crystal	system	functional	remark	PL band width W(0 K) for electron capture by the -2 state [eV]
baddeleyite-type HfO₂	Ag_Hf center, net spin 1 μB at charge -2 and 0 μB at charge -3	HSE	such values missed their lab check	0.48